Computed values

crystal; symmetry; theory; result
MnSbO3; No. 160; MACE-MPA-0 (machine-learned potential); bulk modulus 81 GPa
Cs2LiLaI6; Fm-3m; SevenNet-0 (machine-learned potential); volume 46.4 Å³/atom